Computed values

r2SCAN+rVV10//rev-vdW-DF2 run on reaction Ti(N(CH3)2)2Cl2* + H* → Ti(N(CH3)2)2Cl* + HCl* on Al-terminated Al3Ti(110) (remark: the same calculation in rev-vdW-DF2 missed its lab check) finished: activation barrier with respect to the separately adsorbed reactants = 1.98 eV
transition-state theory on rev-vdW-DF2//r2SCAN+rVV10 run on a-Al2O3 (7.2 OH/nm²), reaction PCl3 → PCl2(HO)* + Cl* (in which its P-Cl bond parts, with what it took from the surface in brackets), 1.11 nm² cell, gas at 10 Pa (remark: this method missed its lab check on sticking probabilities; includes a surface proton's move; no saddle was found; one patch of a glass that a learned potential made; the slab has a lower form) finished: log10(forward TOF / s⁻¹) at 250 °C, without the back reaction = 4.3